We ran r²SCAN on Pd at the Σ3 (112)[1-10] symmetric tilt grain boundary in fcc Rh (one solute atom per 0.71 nm²) (remark: not checked against measurements) and found that its surface binding energy of the solute relative to a substitutional site in bulk Rh, negative for binding, for the site inherited from the cleaved boundary is -0.33 eV. When Mn at the Rh(111)/TaN(0001) coincidence interface with N-terminated WC-type TaN (interfacial solute density of one atom per 1.00 nm², 16:13 surface cells in coincidence at 13.9°, TaN side strained by 1.5% and 1.5%) is calculated with r²SCAN (remark: not checked against measurements; an idealized interface, with no sites tried inside the TaN; the host has moments that may be an artifact; the fracture surfaces are metastable), the fracture-surface segregation energy of a solute from a substitutional site in bulk Rh to the TaN fracture surface, negative if bound is -0.64 eV.